Ca3In2P4 (Pnnm) | r²SCAN+rVV10 | mean mass of the heavier carrier: 0.41 mₑ
Tl2BaO4 (Pnma) | r²SCAN | mean mass of the heavier carrier: 3.78 mₑ